First-principles data

WReS₄, nanosheet; DFT (PBE); vacuum work function 4.32 eV
Ge2SSe3, sheet; DFT (LDA) (remark: doubtful); vacuum work function 5.68 eV
GeBiInTe₄, nanosheet, uniaxial ε = +1.2% along the shortest lattice translation; DFT (PBE) (remark: doubtful); vacuum work function 5.18 eV
ReSSe, nanosheet, fixed WSSe cell; DFT (PBE) (remark: doubtful); vacuum work function 4.01 eV